{"formula": "zinc-blende GeSi", "sg": "F-43m, no. 216", "case": "point defect W_i", "xc": "HSE06 hybrid DFT", "remark": "a lower state may be missing; a further charge may be stable; this method missed its lab check", "lowest thermodynamically stable charge state [e]": 0.00}
{"formula": "amorphous In-Zn-O with In:Zn = 1:3", "case": "Zn atom (bonded to 4 O at 1.90 to 2.04 Å), defect-free, quenched sample 1", "xc": "r2SCAN with semicore states", "remark": "such values missed their lab check; a learned potential made the glass", "⁶⁷Zn NMR quadrupolar coupling parameter C_Q [MHz]": -25.5}